[mBEEF] AgNO3 (R-3c), +3% shear strain between [0001] and [11-20]: energy relative to the unstrained cell = 0.021 meV/atom, shear stress = 0.249 GPa